Calculated properties

Formula  Symmetry  Theory  Result
SrAu$_2$Zn$_6$  P4/mmm  DFT (r2SCAN)  mean Bader charge (Sr) 1.44 e; mean Bader charge (Au) -0.99 e; mean Bader charge (Zn) 0.09 e
TiTa4Nb4  I4/mmm  DFT (r2SCAN)  mean Bader charge (Ti) 0.96 e; mean Bader charge (Ta) -0.26 e; mean Bader charge (Nb) 0.02 e
CaPdPtIn$_2$  P4/nmm  DFT (r2SCAN)  mean Bader charge (Ca) 1.46 e; mean Bader charge (Pd) -0.64 e; mean Bader charge (Pt) -1.57 e; mean Bader charge (In) 0.38 e
Zn$_2$Al  I4/mmm  DFT (r2SCAN)  mean Bader charge (Zn) -0.22 e; mean Bader charge (Al) 0.44 e
La2Co  Pnma  DFT (r2SCAN)  mean Bader charge (La) 0.85 e; mean Bader charge (Co) -1.69 e
Ca$_3$IrO$_6$  R-3  DFT (r2SCAN)  mean Bader charge (Ca) 1.59 e; mean Bader charge (Ir) 2.29 e; mean Bader charge (O) -1.18 e
Sc4Nb2N3S3  C2/c  DFT (r2SCAN)  mean Bader charge (Sc) 1.71 e; mean Bader charge (Nb) 1.42 e; mean Bader charge (N) -1.87 e; mean Bader charge (S) -1.36 e
CsLiBaBr$_4$  P2$_1$/m  r2SCAN+rVV10  mean Bader charge (Cs) 0.86 e; mean Bader charge (Li) 0.88 e; mean Bader charge (Ba) 1.56 e; mean Bader charge (Br) -0.83 e
Pb$_2$MgNpO$_8$  Cmmm  DFT (r2SCAN)  mean Bader charge (Pb) 2.19 e; mean Bader charge (Mg) 1.78 e; mean Bader charge (Np) 2.85 e; mean Bader charge (O) -1.13 e
Ti2PdPt  Cmmm  DFT (r2SCAN)  mean Bader charge (Ti) 1.34 e; mean Bader charge (Pd) -1.11 e; mean Bader charge (Pt) -1.58 e
ScCrIr$_2$Sb$_2$  Pmn2$_1$  DFT (r2SCAN)  mean Bader charge (Sc) 1.61 e; mean Bader charge (Cr) 1.00 e; mean Bader charge (Ir) -1.50 e; mean Bader charge (Sb) 0.19 e
Sr$_2$GaSbO$_6$  P2$_1$/c  DFT (r2SCAN)  mean Bader charge (Sr) 1.63 e; mean Bader charge (Ga) 2.06 e; mean Bader charge (Sb) 3.08 e; mean Bader charge (O) -1.40 e
Sc$_3$Mn$_3$Ge$_2$Si  P-62m  DFT (r2SCAN)  mean Bader charge (Sc) 1.52 e; mean Bader charge (Mn) 0.15 e; mean Bader charge (Ge) -1.78 e; mean Bader charge (Si) -1.45 e
MgZrRhCu  F-43m  DFT (r2SCAN)  mean Bader charge (Mg) 1.57 e; mean Bader charge (Zr) 1.54 e; mean Bader charge (Rh) -2.06 e; mean Bader charge (Cu) -1.06 e
RhCuGa$_4$  I4$_1$/amd  DFT (r2SCAN)  mean Bader charge (Rh) -1.03 e; mean Bader charge (Cu) -0.51 e; mean Bader charge (Ga) 0.39 e
K2SbB3O8  P21/c  DFT (r2SCAN)  mean Bader charge (K) 0.88 e; mean Bader charge (Sb) 3.15 e; mean Bader charge (B) 2.43 e; mean Bader charge (O) -1.52 e